DFT results

diamond-cubic Ge (Fd-3m), Al on Ge's site next to S on Ge's site, at the measured lattice, charge 0, spin 1/2, about C3v symmetry, nucleus: S with 1 Al at 2.41 Å and 3 Ge at 2.51 to 2.52 Å, part of the defect, 2.51 Å from the atom with the most spin | PBEsol on HSE06 geometries (remark: the cell is far too small for this state; sensitive to the k-mesh; the isotropic part lacks core polarization) | isotropic component of the sulfur-33 hyperfine interaction 168 MHz | anisotropic ³³S hyperfine parameter b (A∥ = a + 2b) 2.26 MHz
monoclinic HfO₂, C(O)-S(O) complex, charge -1, spin 1/2, on the O site with 4 Hf at a mean 2.20 Å and the O site with 3 Hf at a mean 2.08 Å, about C1 symmetry, nucleus: S with 4 Hf at 2.37 to 3.02 Å, 1 C at 2.39 Å and 1 O at 2.70 Å, part of the defect, 2.39 Å from the atom with the most spin | PBEsol on HSE06 geometries (remark: this charge is never the stable one; the isotropic part lacks core polarization) | isotropic component of the sulfur-33 hyperfine interaction 51.3 MHz | anisotropic ³³S hyperfine parameter b (A∥ = a + 2b) 21.4 MHz